{"compound": "(101̄2) CrTaN₂ surface", "space_group": "P6₃/mmc, #194", "method": "GGA-PBEsol", "WF [eV]": 4.2}
{"compound": "Cd₂Ni₃O₈", "space_group": "C2/m, #12", "method": "r2SCAN+U+rVV10", "incompressibility [GPa]": 169}
{"compound": "Sc₂NbC₃", "space_group": "Immm, #71", "system": "spin-orbit: if heavy", "method": "isotropic Eliashberg theory in r2SCAN", "isotropic Eliashberg Tc (r2SCAN, SOC-corrected where applicable) [K]": 0.8}
{"compound": "(110) Na₂GaAlSn₄ surface", "space_group": "P2₁, #4", "method": "r²SCAN", "surface energy γ [J/m²]": 0.5}
{"compound": "ZrMo₂O₈", "space_group": "P3̄1c, #163", "method": "r2SCAN+rVV10", "modulus of rigidity [GPa]": 18, "elastic modulus (E) [GPa]": 46}
{"compound": "MgBeS2", "space_group": "I-42d", "system": "wavelength: 248, thickness: 2000, diameter: 50, bias: 3, gap: HSE06, bands: semilocal", "method": "AMSET (on r2SCAN's bands)", "electron mobility (μe) in the PD [cm²/(V s)]": 153.3, "hole mobility in the photodiode [cm²/(V s)]": 25.3}
{"compound": "Bi", "space_group": "Im3̄m, #229", "system": "no spin", "method": "r2SCAN+rVV10", "calculated density [g/cm³]": 11.36, "cohesion energy [eV per atom]": 2.36, "total DOS at the Fermi energy [per eV per atom]": 0.62, "expt.": "Bi (A7, R-3m): density 9.8 g/cm³ (293 K); Bi (R-3m): cohesive energy 2.16 eV per atom (heat of atomization)"}
{"compound": "Lu2ScGa3O9", "space_group": "P63cm", "method": "r²SCAN", "E_f [eV per atom]": -3.0}
{"compound": "HfI₂", "space_group": "P6₃/mmc, #194", "system": "carriers: holes", "method": "PBEsol, with HSE06's band energies", "hole mobility along the highest-mobility axis (full matrix elements) [cm²/(V s)]": 6200, "μh (basal plane) [cm²/(V s)]": 6200, "hole mobility parallel to the c axis of a uniaxial crystal [cm²/(V s)]": 3500, "hole weighted mobility μw (mobility × DOS mass^(3/2)) [cm²/(V s)]": 2400, "momentum relaxation time τm for holes [fs]": 1100, "p-type Seebeck coefficient magnitude predicted by that model for 10¹⁸ carriers/cm³ [μV/K]": 340}
{"compound": "ZnHfTaN₃", "space_group": "R3m, #160", "method": "r2SCAN+rVV10", "E_f [eV per atom]": -1.2}
{"compound": "TmH2", "space_group": "Fm-3m", "system": "(331) surface", "method": "GGA-PBEsol", "surface energy γ [J/m²]": 1.3}
{"compound": "Y₂Bi₂Te", "space_group": "P4/nmm, #129", "method": "r²SCAN", "E_f [eV per atom]": -1.1}
{"compound": "α-GeSe", "space_group": "Pnma", "system": "temperature: 600, bands: hse06, carriers: electrons, doping: 19", "method": "perturbation theory (r2SCAN)", "ε∞ (AMSET input)": 12.7}
{"compound": "Sr₂Mg₂Cu₃Zn₁₂", "space_group": "R3̄m, #166", "system": "spin-orbit: if heavy", "method": "r²SCAN", "phonon-limited resistivity at room temperature along the most conductive direction (r2SCAN, with any spin-orbit correction) [μΩ cm]": 15.44, "resistivity along the most resistive direction divided by that along the least resistive (r²SCAN, any spin-orbit correction included)": 1.19, "phonon-limited resistivity at 77 K from the Ziman formula (r2SCAN, including any spin-orbit correction) [μΩ cm]": 3.07, "temperature coefficient of the phonon-limited resistivity at room temperature (r2SCAN, with any spin-orbit correction) [% per K]": 0.354, "electron Drude lifetime τD at room temperature from r2SCAN, with spin–orbit correction if any [fs]": 11.5, "plasma energy ħω_p calculated with r2SCAN, including any SOC shift [eV]": 4.96}
{"compound": "NiAlSi", "space_group": "P4₂/mmc, #131", "method": "r²SCAN", "incompressibility [GPa]": 151}
{"compound": "ThRu₂P₂", "space_group": "P3₂21, #154", "system": "temperature: 300", "method": "Boltzmann equation in r2SCAN", "r2SCAN direction-averaged lattice thermal conductivity κL at room temperature [W m-1 K-1]": 5.2, "lattice thermal conductivity along the least conductive direction at room temperature (BTE, r2SCAN) [W m-1 K-1]": 4.46, "r2SCAN Boltzmann-transport lattice thermal conductivity anisotropy (highest/lowest direction) at room temperature": 1.50, "average relative linewidth ⟨Γ/ω⟩ at room temperature from the r2SCAN phonon Boltzmann equation [%]": 0.80, "off-diagonal share of the lattice thermal conductivity at room temperature from r2SCAN Boltzmann transport [%]": 3.03}
{"compound": "La2Sb2O7", "space_group": "Fd-3m", "method": "r²SCAN", "magnetic moment per atom [μB/atom]": 0.0}
{"compound": "MgMo₂C₃", "space_group": "P6₃/mmc, #194", "method": "GGA-PBEsol", "theoretical band gap Eg [eV]": 0.0}
{"compound": "Na₃Zr₄Se₇", "space_group": "C2/m, #12", "method": "r²SCAN", "magnetic moment per atom [μB/atom]": 0.0}
{"compound": "KAlV3O8", "space_group": "Cm", "method": "r2SCAN+U", "remark": "the magnetic order is undecided", "largest local moment [Bohr magnetons]": 0.83, "Js [T]": 0.25, "energy of the lowest non-ferromagnetic order relative to the ferromagnetic state [meV per magnetic atom]": 0.0}
{"compound": "Sr3Ca2Pt4Zn2P6", "space_group": "P-3m1", "method": "r²SCAN", "smallest principal value of the plasma frequency tensor [eV]": 0.10, "maximum directional plasma frequency ωp,max [eV]": 5.39, "ρλ [10⁻¹⁶ Ω m²]": 20.8, "ρ0λ along the optimal transport axis [10⁻¹⁶ Ω m²]": 13.9, "root-mean-square Fermi speed ⟨v_F²⟩^(1/2) [10⁵ m/s]": 6.85, "ratio of the second-smallest to the smallest plasma frequency": 18.0}
{"compound": "Li2BaIr", "space_group": "Cmcm", "system": "(131) surface", "method": "r2SCAN+rVV10", "surface energy γ [J/m²]": 0.3}
{"compound": "Cu2ThO4", "space_group": "I41/a", "method": "r2SCAN+U", "largest local moment [Bohr magnetons]": 0.65, "Js [T]": 0.00, "energy of the lowest non-ferromagnetic order relative to the ferromagnetic state [meV per magnetic atom]": -8.3}
{"compound": "NiMnF₆", "space_group": "R3̄, #148", "method": "r2SCAN+U", "calculated density [g/cm³]": 4.12, "E_compound − E_competing phases [meV atom⁻¹]": -75}
{"compound": "RbAg₂", "space_group": "P6/mmm, #191", "method": "r2SCAN+rVV10, for the best-conducting or the mean polarisation", "photon energy at which the imaginary part of the interband dielectric function reaches 1 (highest-conductivity polarization or polarization average) [eV]": 1.20, "lowest plasmon energy for the most conductive or the average polarisation [eV]": 1.22}
{"compound": "Ta4C3", "space_group": "P63/mmc", "method": "GGA-PBEsol", "modulus of rigidity [GPa]": 180, "elastic modulus (E) [GPa]": 449}
{"compound": "TiRuSi", "space_group": "P-62m", "method": "GGA-PBEsol", "modulus of rigidity [GPa]": 104, "elastic modulus (E) [GPa]": 269}
{"compound": "Cu₃AsO₃", "space_group": "R3c, #161", "method": "r2SCAN+U", "calculated density [g/cm³]": 5.04, "E_compound − E_competing phases [meV atom⁻¹]": 65}
{"compound": "Sc2AsS", "space_group": "P4/mmm", "method": "r²SCAN", "atomic volume [Å³ per atom]": 19}
{"compound": "Cu₄B₉Se₉", "space_group": "P1̄, #2", "method": "HSE", "theoretical band gap Eg [eV]": 2.3}
{"compound": "Zr3SiC2", "space_group": "P63/mmc", "method": "r²SCAN", "incompressibility [GPa]": 175}
{"compound": "Cd₂Se₇O₁₆", "space_group": "P1, #1", "method": "r²SCAN", "E_f [eV per atom]": -0.8}